DFT results

## pristine (1̄11) facet of m-HfO₂, O atom (bonded to C; 5.4 Å above the adsorbate-free surface's top heavy atom) of intact adsorbed W(CO)6, areal coverage of 0.76 per square nanometer
PBEsol ΔSCF on r2SCAN+rVV10 geometries results
remark: its lab check passed, but had no case like this
EB(O 1s) (adsorbate-free surface E_vac = 0, calibrated to one experimental line): 537.98 eV
O 1s chemical shift referenced to the substrate's own O 1s line: 2.32 eV